First-principles data

AM05 gives an Au atom occupying a Zn lattice site in antiperovskite Fe3ZnC (1 of 8 replaced) a density of states within about 0.4 eV of the Fermi level of 0.975 states/eV per atom, a spin polarisation near the Fermi level of -48.65 % and a largest spin moment on one atom of 1.653 μB.
r2SCAN meta-GGA predicts that a neutral Ge-on-Ga antisite (site 1 of 3) in strontium zinc gallium germanide (Sr2ZnGa4Ge3) (P-4m2) (cell size N_atoms = 40) has a density of states within about 0.4 eV of the Fermi level of 0.260 states/eV per atom.
r2SCAN meta-GGA predicts that a neutral S vacancy (next to 6 Y) in yttrium scandium sulfide (Y4ScS5) (I4/mmm) (cell size N_atoms = 50) has a density of states within about 0.4 eV of the Fermi level of 0.472 states/eV per atom.
DFT-LDA gives yttrium bismuth telluride (Y2BiTe) (R-3m) a density of states within about 0.4 eV of the Fermi level of 0.439 states/eV per atom.
rMS-RPBEl gives W substituting for Mo in Nb2MoRu (Fm-3m) (1 in 8) a density of states within about 0.4 eV of the Fermi level of 0.484 states/eV per atom.
PBEsol+D3(BJ) gives ordered InP0.5Sb0.5 (P-3m1) a density of states within about 0.4 eV of the Fermi level of 0.440 states/eV per atom.
DFT-LDA predicts that a Bi atom occupying a Te lattice site (next to 4 Ag and 2 Sb) in Ag3SbTe4 (C2/m) (1 of 12 replaced) has a density of states within about 0.4 eV of the Fermi level of 0.435 states/eV per atom.
rev-vdW-DF2 predicts that Nb2Sn3S7Se3 (Cm) has a density of states within about 0.4 eV of the Fermi level of 0.240 states/eV per atom.
r2SCAN meta-GGA predicts that ordered Sc3SiTe1.5Se0.5 (P-1) has a density of states within about 0.4 eV of the Fermi level of 0.365 states/eV per atom.
r2SCAN meta-GGA predicts that a neutral In vacancy (site 1 of 3) in ordered In0.75Ga0.25P0.5Sb0.5 (Pm) (cell size N_atoms = 32) has a density of states within about 0.4 eV of the Fermi level of 0.161 states/eV per atom.
DFT (PBEsol) predicts that Si substituting for Mo in cubic perovskite BaMoO3 (Pm-3m) (1 in 8) has a density of states within about 0.4 eV of the Fermi level of 0.345 states/eV per atom.
r²SCAN+rVV10 gives a Zn atom occupying a Ga lattice site in V-Fe-Ga compound VFe6Ga (P4/mmm) (1 of 4 replaced) (remark: doubtful) a density of states within about 0.4 eV of the Fermi level of 0.576 states/eV per atom, a spin polarisation near the Fermi level of -25.69 %, a net spin moment of the cell of 52.27 μB and a largest spin moment on one atom of 2.699 μB.
optB88-vdW predicts that calcium niobium nickel arsenide (Ca2NbNi3As4) (C222) has a density of states within about 0.4 eV of the Fermi level of 0.501 states/eV per atom.
r²SCAN+SOC gives an Al atom occupying a Ga lattice site (next to 1 Fe and 10 Ga) in Mn-Fe-Ga compound MnFeGa12 (Amm2) (1 of 24 replaced) (remark: doubtful: the cells may differ in a second way, such as a distortion that only some of them made, so their differences needn't come from the stated change) a density of states within about 0.4 eV of the Fermi level of 0.310 states/eV per atom.
SCAN+rVV10 gives the Fe-Ni compound FeNi7 (P-6m2) a density of states within about 0.4 eV of the Fermi level of 1.012 states/eV per atom, a spin polarisation near the Fermi level of -71.69 % and a largest spin moment on one atom of 2.747 μB.
DFT (PBEsol) predicts that a Pd atom occupying a Ru lattice site in Ti-Ta-Ru-Al compound Ti2TaRu4Al (P4/mmm) (1 of 16 replaced) has a density of states within about 0.4 eV of the Fermi level of 0.348 states/eV per atom.
r²SCAN+rVV10 predicts that a Ni atom occupying a Rh lattice site (13-fold site) in Mo-Rh-Al compound MoRh3Al2 (P4/mmm) (1 of 12 replaced) has a density of states within about 0.4 eV of the Fermi level of 0.405 states/eV per atom.
r2SCAN meta-GGA gives ordered RuGe0.125Si0.875 (P4/mmm) a density of states within about 0.4 eV of the Fermi level of 0.151 states/eV per atom.
r²SCAN+SOC predicts that a N atom occupying a C lattice site (next to 2 Ge and 2 Si) in ordered Ge1.5Si3.5C (Cm) (1 of 6 replaced) has a density of states within about 0.4 eV of the Fermi level of 0.091 states/eV per atom.
DFT (PBEsol) predicts that a Sb atom occupying a Pd lattice site in CsCl-type PdIn (1 of 16 replaced) has a density of states within about 0.4 eV of the Fermi level of 0.336 states/eV per atom.
SOGGA gives a neutral H interstitial in HfPt6Cu (P4/mmm) (32-atom cell) a density of states within about 0.4 eV of the Fermi level of 0.731 states/eV per atom.
r²SCAN+SOC gives Nb substituting for Ta in TaRuPd2 (P4/mmm) (1 in 8) a density of states within about 0.4 eV of the Fermi level of 0.640 states/eV per atom.
DFT-LDA gives a neutral Au vacancy in Y-Au-Zn compound Y2AuZn (P4/mmm) (cell size N_atoms = 32) a density of states within about 0.4 eV of the Fermi level of 0.809 states/eV per atom.
r2SCAN meta-GGA predicts that a neutral Ti vacancy (site 2 of 3) in Ti5In6 (Immm) (33-atom cell) has a density of states within about 0.4 eV of the Fermi level of 0.752 states/eV per atom.